Task: estimate the r2SCAN+rVV10 result for the reaction Hf* + 4 F* + 3 HCOOH(g) → Hf vacancy + HfF(HCOO)3(g) + 3 HF(g) at a top Hf atom (originally bonded to 6 F) on amorphous HfF4 (1.39 nm² cell) (remark: this method missed its lab check on which materials etch; one site of one small amorphous model).
Answer: overall reaction energy per atom removed 3.37 eV

Q: What does rev-vdW-DF2//r2SCAN+rVV10 give for the reaction La* + 3 F* + 3 HCl(g) → La vacancy + LaCl3(g) + 3 HF(g) at a top La atom (originally bonded to 9 F) on LaF3(0001) (A = 1.33 nm² per surface cell) (remark: r2SCAN+rVV10 missed its lab check on which materials etch)?
A: The overall reaction energy per atom removed is 5.66 eV.

Task: estimate the ωB97M-V//r2SCAN+rVV10 result for the etch reaction LiF(s) + H(Me2amd)(g) → Li(Me2amd)(g) + HF(g) (Me2amd = N,N'-dimethylacetamidinate) of crystalline LiF (space group Fm-3m) (remark: only r2SCAN+rVV10 has a lab check's verdict).
Answer: overall reaction energy per atom removed 3.39 eV

Task: estimate the RPBE//r2SCAN+rVV10 result for the reaction Hf* + 4 F* + 2 NH3(g) → Hf vacancy + HfF4(NH3)2(g) at a top Hf atom (originally bonded to already come out onto the surface, 6.3 Å from its site, and has 6 F) on surface-fluorinated monoclinic HfO2(-111) (F coverage: 18.3 atoms/nm²) (1.31 nm² cell of a rebuilt version of the surface) (remark: not checked against measurements; the surface has many rebuilt forms, and lower ones may exist; the surface is metastable, as it has a lower form).
Answer: overall reaction energy per atom removed -0.20 eV

Task: estimate the ωB97M-V//r2SCAN+rVV10 result for the reaction Ga* + 3 F* + 2 PMe3(g) → Ga vacancy + GaF3(PMe3)2(g) at a top Ga atom (originally bonded to 5 F) on GaF3(01-12) (5-fold-coordinated site) (A = 2.01 nm² per surface cell) (remark: not checked against measurements).
Answer: overall reaction energy per atom removed 2.17 eV

Task: estimate the ωB97M-V//r2SCAN+rVV10 result for the reaction Zn* + 2 F* + 2 H(Me2amd)(g) → Zn vacancy + Zn(Me2amd)2(g) + 2 HF(g) (Me2amd = N,N'-dimethylacetamidinate) at a top Zn atom (originally bonded to 5 F) on ZnF2(110) (1.65 nm² cell) (remark: r2SCAN+rVV10 missed its lab check on which materials etch).
Answer: overall reaction energy per atom removed 3.82 eV

Task: estimate the HSE06-D3(BJ)//r2SCAN+rVV10 result for the etch reaction InF3(s) + 2 H2(g) → InH2F(g) + 2 HF(g) of crystalline InF3 (space group R-3c) (remark: only r2SCAN+rVV10 has a lab check's verdict).
Answer: overall reaction energy per atom removed 3.56 eV

Task: estimate the r2SCAN+rVV10 result for the etch reaction CuCl2(s) + H2(g) → CuHCl(g) + HCl(g) of crystalline CuCl2 (space group C2/m).
Answer: overall reaction energy per atom removed 3.28 eV

Task: estimate the HSE06-D3(BJ)//r2SCAN+rVV10 result for the etch reaction ZrF4(s) + 2 H(Me2amd)(g) → ZrF2(Me2amd)2(g) + 2 HF(g) (Me2amd = N,N'-dimethylacetamidinate) of crystalline ZrF4 (space group C2/c) (remark: only r2SCAN+rVV10 has a lab check's verdict).
Answer: overall reaction energy per atom removed 2.99 eV

Q: What does r2SCAN+rVV10 give for the etch reaction Ru(s) + CO(g) → Ru(CO)(g) of bulk-phase Ru (space group P63/mmc)?
A: The overall reaction energy per atom removed is 4.18 eV.

Q: What does rev-vdW-DF2//r2SCAN+rVV10 give for the etch reaction Rh(s) + 2 HCOOH(g) → Rh(HCOO)2(g) + H2(g) of bulk Rh (space group Fm-3m) (remark: only r2SCAN+rVV10 has a lab check's verdict)?
A: The overall reaction energy per atom removed is 3.20 eV.

Task: estimate the r2SCAN+rVV10 result for the reaction Al* + 3 F* + 2 CH4(g) → Al vacancy + AlF(CH3)2(g) + 2 HF(g) at a top Al atom (originally bonded to 4 F and 2 O) on amorphous AlOF (in a rebuilt form of the surface, 1.39 nm² cell) (remark: this method missed its lab check on which materials etch; one site of one small amorphous model).
Answer: overall reaction energy per atom removed 9.39 eV